DFT results

Task: estimate the DFT (PBEsol) result for single-layer NbOI$_2$-type NbOClBr in which Cl and Br occupy alternate bridge sites and each short metal pair straddles a bridging Cl (with no polar displacement, on its own relaxed lattice) (remark: not checked against measurements).
Answer: energy relative to the polar phase 12.14 meV per 8-atom cell

Task: estimate the DFT (PBEsol) result for a single layer of NbOI$_2$-type TiOCl$_2$ (nonpolar reference, at the polar phase's lattice) (remark: not checked against measurements).
Answer: energy relative to the polar phase 205.60 meV per 8-atom cell

Task: estimate the DFT-LDA result for single-layer NbOI$_2$-type TaOClBr in which Cl and Br occupy alternate bridge sites and each short metal pair straddles a bridging Cl (in a form with the metals paired across the other halogen, from a polar start, on its own relaxed lattice) (remark: not checked against measurements; it has no polar well).
Answer: energy relative to the polar phase 19.48 meV per 8-atom cell

Q: What does r2SCAN meta-GGA give for a single layer of NbOI$_2$-type TiOI$_2$ (antipolar ordering by rows (alternate rows reversed), polar-phase lattice) (remark: not checked against measurements)?
A: The energy relative to the polar phase is 1.4 meV per 8-atom cell.